DFT results

Na2Li2PbSb2, slab model of the (10-11) surface, about 8 Å thick (on the ordered crystal's own axes), with Cu for the outermost Li / DFT-PBEsol / ionisation energy: 3.93 eV